Formula & Theory & Remark & Result \\
\hline
an adatom of Ti on free-standing monolayer 1T-ZrS2 & rev-vdW-DF2 & a further charge may be stable & equilibrium charge state at midgap 1 e \\
V_O + V_O (adjacent, same plane) in freestanding 1L SnO & HSE06 & a further charge may be stable & equilibrium charge state at midgap 0.00 e; maximum stable defect charge q_max 2 e; minimum stable charge state -2 e \\
Si substituting for S in free-standing monolayer 1T-SnS2 & HSE06 & a further charge may be stable & equilibrium charge state at midgap 1 e; maximum stable defect charge q_max 2 e; minimum stable charge state -1 e \\
4% biaxially tensile-strained free-standing ML 2H-WSe2 containing one Nb_W defect & rev-vdW-DF2 & - & equilibrium charge state at midgap -1 e \\
C_S in free-standing monolayer penta-PdS2 & r2SCAN+rVV10 & - & equilibrium charge state at midgap 0.00 e \\
free-standing TiS3 monolayer with Nb at the Ti site & dielectric-dependent range-separated hybrid r2SCAN & a charge is only barely stable & equilibrium charge state at midgap 0.00 e; maximum stable defect charge q_max 1 e; minimum stable charge state -1 e \\
S/2H-WS2 (adatom on a free-standing monolayer, εxx = εyy = +2%) & HSE06 & - & equilibrium charge state at midgap 0.00 e; only stable defect charge 0.00 e \\
adatom of H on free-standing monolayer MoS2 (2H) under 2% biaxial tension & r2SCAN+rVV10 & - & equilibrium charge state at midgap 1 e \\